{"compound": "perovskite BaTiO3 with 3 Ti replaced by Zr in a supercell of 8 formula units", "system": "one quasi-random cell, stress-free, space group Cm, pseudocubic axes a ≤ b ≤ c, single domain at 0 K and fixed strain", "method": "DFT-LDA", "remark": "the same calculation in r2SCAN+rVV10 missed its lab check; the cell is polar, so this may be a frozen ferroelectric's response", "lowest principal static permittivity": 45.6, "middle principal static permittivity": 57.1, "highest principal static permittivity": 63.4}